DFT results

| Formula | System | Functional | Remark | Isotropic Ga-69 hyperfine coupling of the atom with the most spin (charge state 0) [MHz] |
|---|---|---|---|---|
| H interstitial near the interface between HfO2 and Ga-terminated GaAs(001) | 0.1 Å into the amorphous HfO2 from interface 2, the lower cation-terminated (001) face of GaAs against HfO2, bonded to 1 O at charge +1, bonded to 1 Ga + 1 Hf at charge -1 | HSE06 | one site in one model; the H stays a proton, with its electrons on the stack's own atoms; this method missed its lab check | 1755.9 |